Computed values

Zr4Ti (Ibam); r2SCAN; atomic volume 22.1 Å^3/atom
Sc3RhB7 (Cmcm); r2SCAN; atomic volume 10.2 Å^3/atom
Y3Mg3Pd2Ga (No. 189); r2SCAN; ΔHf -0.60 eV atom⁻¹
RbGdTe2O8 (No. 15); r2SCAN; abs(CQ) for Gd 194 MHz; Gd NQR frequency ν_NQR (highest line) 106 MHz; electric field gradient (EFG) Vzz at tellurium nuclei 12.7 ×10²¹ V/m²; Te-site field-gradient asymmetry parameter 0.92